Calculated properties

formula	case	method	remark	minimum C–H bond length [Å]	longest C–H bond [Å]	d_min(C–C) [Å]	d_max(C–C) [Å]	C–W bond length to the surface [Å]	height along the surface normal, measured from the adsorbate-free slab's topmost heavy atom [Å]
bare (110)-oriented tungsten surface	C atom (bonded to 2 H and 2 C, and to W of the surface) of intact adsorbed tricarbonyl(1,3-cyclohexadiene)ruthenium, surface coverage 0.88 nm⁻²	r2SCAN+rVV10	partly dissociated, with a bond stretched by over 18%	1.09	1.14	1.52	1.53	2.65	2.7